Calculated properties

r²SCAN predicts that an In atom (bonded to 6 O; 3.89 Å from the defect) at interstitial H (charge -1; as a hydroxyl; nearest metals Zn at 2.7 Å, In at 2.8 Å, Ga at 2.8 Å, In at 3.0 Å and Zn at 3.1 Å) in amorphous InGaZnO4 of low density (5.24 g/cm³) (remark: such values missed their lab check, which had only other elements; a learned potential made the glass; metals trap two of the electrons, and in HSE06 such forms are almost never as stable as charge +1; includes a lasting rearrangement of the glass; the sign means little, as η is near 1) has a C_Q(¹¹⁵In) of 98 MHz and an asymmetry ηQ of the quadrupole coupling tensor of 0.98.